First-principles data

A Si atom (bonded to 1 B at 2.08 Å and 3 Si at 2.32 to 2.37 Å; bonded to the added B; 1.9 Å into the Si from the interface) at a Si dangling bond (backed by two Si and one O) with B in place of the Si (charge 0; 0.9 Å into the Si from the interface) in a stack of HfO2/Si(001) stack was studied in HSE06 ΔSCF (remark: atoms' shifts narrowly missed their lab check; one small model of the interface; the frozen core made Si's shifts 12% too large in test molecules), where its Si 2p core-level shift relative to the same atom in the defect-free structure equals -0.04 eV. Within HISS, a Ga dangling bond (backed by two As and one O) with added O near the interface of Al2O3 on cation-terminated In0.5Ga0.5As(001) (0.4 Å into the In0.5Ga0.5As from interface 1, the upper cation-terminated (001) face of In0.5Ga0.5As against Al2O3) (remark: one site in one model; the site was built around H, so may be tight; a lower structure may be missing; the passivant also bonds to other atoms; includes a wider rearrangement of the stack; not checked against measurements) is found to have a binding energy of O relative to a free O atom (positive if bound), charge state -1 before and after binding of 5.54 eV and a binding energy relative to an isolated O atom with the Fermi level at the conduction band minimum of In0.5Ga0.5As (positive = bound) of 5.03 eV. Within r2SCAN, H_i near the a-La2O3/a-HfO2 interface (3.8 Å into the amorphous HfO2 from interface 1, bonded to 1 O at charge +1, bonded to 2 Hf + 2 La at charge -1) (remark: one site in one model; its depth differs with its charge; the same calculation in HSE06 missed its lab check) is found to have an effective Hubbard correlation energy U of the defect at charge 0 of -3.59 eV. A C atom (bonded to O and 2 C; one of 2 alike) of intact adsorbed hexafluoroacetylacetone (enol) on am-Al2O3 with a surface F concentration of 7.2 at./nm² (coverage 0.90 per nm²) was studied in HSE06 ΔSCF on r²SCAN+rVV10 geometries (remark: not checked against measurements; one small patch, and a learned potential made the glass; the surface is metastable, as it has a lower form; less sure, as electrons probably drifted into a level that the hole pulls down), where its core-level C 1s binding-energy shift (relative to C bonded to O and 2 C in gaseous Hhfac, a mean over 2 such atoms) equals 0.22 eV. Within r²SCAN molecular dynamics, a recoiling As atom in AlAs (space group F-43m) (bonded to 4 Al, 144-atom cell at 0 K, kicked along [0.17 -1 0.01], 48° from pointing at a bonded neighbour, on a line that passes 1.6 Å from the Al atom 4.4 Å ahead) is found to have a maximum displacement of the primary knock-on atom after a recoil of 17.2 eV of 6.01 Å. Within r2SCAN, Os on a lattice site (Os(Hf)) in Hf (space group P63/mmc) (remark: not checked against measurements) is found to have a solution energy of Os relative to bulk Os of 0.25 eV. Within binary-encounter-Bethe (BEB) theory on G0W0 levels//ωB97X-D3(BJ), gaseous SnEt2Cl2 (name: dichlorodiethyltin) (remark: this method missed its lab check) is found to have a total electron ionization (EI) cross-section maximum of 22.9 Å². Within r²SCAN+rVV10//rev-vdW-DF2, CH3C(O)2CHC(CH3)O_ads on platinum (111) (remark: the same calculation in rev-vdW-DF2 missed its lab check) is found to have a ΔE_form with CH4, H2O and H2 gases as the energy reference of 6.46 eV.